DFT results

SO2Cl⁻ + Cl dissociation channel of electron attachment to an isolated SO2Cl2 molecule by ωB97M-V//ωB97X-D3(BJ) (remark: not checked against measurements) => reaction threshold energy from thermochemistry at 0 K -1.61 eV